Formula & System & Functional & Remark & Energy of the initial state relative to the neutral passivated site alone and HF in the gas [eV] \\
\hline
Ge3≡Ge• dangling bond near the GeO$_{2}$/Ge(001) interface & 1.5 Å into the Ge from interface 2, total charge 0, reaction: Ge-H + HF → Ge-F + H2 & HISS & one path at one site in one model; the reactants have a lower arrangement; not checked against measurements & 0.05 \\